DFT results

IrCo6Pt in P-6m2
functional: RPA@PBEsol
remark: doubtful: it includes the strain energy of another functional's geometry
formation energy per atom: -0.05 eV/atom

Y3ZrRh4 in P4/mmm
functional: DFT (r2SCAN)
volume per atom: 19.4 Å³ per atom

ZnIn2SnO6 in R3
functional: hybrid DFT (HSE06)
calculated bandgap energy: 3.00 eV

Cu2HfSSe2 in C2/m, +2.4% uniaxial strain along [010]
functional: DFT (PBEsol)
E(ε) − E(0): 3.154 meV per atom
uniaxial tensile stress (negative in compression): 2.207 GPa

IrGa in Pnma
functional: DFT (PBEsol)
density of states N(E) averaged over approximately EF ± 0.4 eV: 0.602 states/eV per atom
modulus of rigidity (Hill average): 50.31 GPa
VRH-averaged elastic modulus E: 138.7 GPa
polycrystalline Poisson's ratio ν (Hill average): 0.378
polycrystalline longitudinal elastic wave velocity vl: 4.169 km/s
isotropic aggregate VS: 1.844 km/s

Ge5Te6 in R-3m
functional: rev-vdW-DF2
formation energy per atom: -0.08 eV/atom

ZnGeO3 ilmenite
functional: DFT (PBEsol)
volume per atom: 9.9 Å³ per atom

Al4ZrTi2O12 in R-3, -1.5% uniaxial strain along [11-20]
functional: DFT (r2SCAN)
calculated bandgap energy: 3.60 eV

LiCrS2 in C2/m
functional: LDA (VWN)
remark: doubtful
electron effective mass m*: 0.58 m_e

MoPt5Cu4 in P4/mmm
functional: SevenNet-0 (machine-learned potential)
elastic stiffness constant C44: 68.84 GPa
polycrystalline Poisson's ratio ν (Hill average): 0.381
polycrystalline longitudinal elastic wave velocity vl: 4.302 km/s
isotropic aggregate VS: 1.885 km/s
Debye temperature (elastic): 261.1 K

Ru6AlSi in P4/mmm
functional: DFT (r2SCAN)
volumetric mass density: 10.18 g/cc
mean distance to the closest neighbouring atom: 2.643 Å
a-axis length: 3.816 Å
c: 7.411 Å
avg. NN distance at the Ru site (12 neighbors): 2.673 Å

VFe6Ir in P4/mmm
functional: PBEsol+DMFT
largest persistent d-electron local moment in the paramagnet: 1.979 μB
largest instantaneous d-shell moment m_inst: 2.458 μB

Pb3Sn2SeTe4 in Cm
functional: PET-OMat-S (machine-learned potential)
remark: without LO-TO splitting
top zone-centre optical mode: 140 1/cm

HfRhPdZn in I-4m2
functional: PET-OMat-S (machine-learned potential)
modulus of rigidity (Hill average): 57.98 GPa
VRH-averaged elastic modulus E: 155.9 GPa
elastic stiffness constant C11: 207.6 GPa
elastic stiffness constant C12: 141.2 GPa
elastic stiffness constant C13: 146.6 GPa
elastic stiffness constant C33: 216.1 GPa

BaAg2GeSSe3 in Cm, -1.5% axial strain in the [100] direction
functional: hybrid DFT (HSE06)
calculated lowest direct bandgap: 1.645 eV
E(ε) − E(0): 0.422 meV per atom
uniaxial tensile stress (negative in compression): -0.370 GPa

WN in P63mc, started as P63mc
functional: DFT (PBEsol)
a-axis length: 5.681 Å
c: 5.732 Å
volumetric mass density: 16.41 g/cc
mean distance to the closest neighbouring atom: 2.156 Å
shortest W–X distance (X any atom): 2.148 Å
measured: WN (hexagonal, P-6m2): density = 15940 kg/m³

CdHg2Te3 in F222
functional: hybrid DFT (HSE06)
remark: doubtful: it includes the strain energy of another functional's geometry
formation energy per atom: -0.07 eV/atom

Hf3Si5C8 in P3m1
functional: DFT (r2SCAN)
volumetric mass density: 6.479 g/cc
mean distance to the closest neighbouring atom: 1.938 Å
a-axis length: 3.244 Å
c: 21.71 Å
avg. NN distance at the Hf site (4 neighbors): 2.113 Å

NaLiCoS2 in Cm
functional: DFT (r2SCAN)
formation energy per atom: -1.07 eV/atom

Ti3Co2Cu2 in I4/mmm, at 12 GPa
functional: DFT (PBEsol)
relative volume variation: -6.321 %

Hf5Zn2Al in I4/mmm, on the lattice of Ti5Zn2Al
functional: DFT (r2SCAN)
mean distance to the closest neighbouring atom: 2.772 Å
avg. NN distance at the Hf site (12 neighbors): 2.831 Å

ordered InSe0.5S0.5 in Cm
functional: rev-vdW-DF2
formation energy per atom: -0.54 eV/atom

LuV2O6 in C2/m
functional: DFT (PBEsol)
formation energy per atom: -2.70 eV/atom

VRh3 in Pm-3m, (111) plane strained biaxially by +0.8%
functional: WC
calculated bandgap energy: 0.00 eV